surface reaction RuCl(CO)3_ads → RuCl(CO)2_ads + CO_ads over Ru(0001)
functional: rev-vdW-DF2
remark: this method puts whole depositions too far uphill
reaction energy relative to isolated adsorbed species, without coadsorbate interactions: 0.24 eV

*MoO2Br2 → *MoO2Br + *Br over Mo(321)
functional: optB88-vdW//rev-vdW-DF2
remark: this method puts whole depositions too far uphill
reaction energy relative to isolated adsorbed species, without coadsorbate interactions: -0.62 eV

the reaction CHNH2* → CNH2* + H* on Rh(111)
functional: r²SCAN+rVV10//rev-vdW-DF2
remark: not checked against measurements; the slab's lower magnetic state isn't used
reaction energy relative to isolated adsorbed species, without coadsorbate interactions: -0.52 eV

H transfer from adsorbed cyclo[CH2CH2CH2CHCHCH] to the Ir(111) surface to form adsorbed chd, chd: 1,3-cyclohexadiene
functional: RPBE//rev-vdW-DF2
remark: not checked against measurements
reaction energy relative to isolated adsorbed species, without coadsorbate interactions: -0.10 eV